{"compound": "In5NAs4", "space_group": "R3m", "method": "r2SCAN meta-GGA", "energy of formation [eV/atom]": -0.18}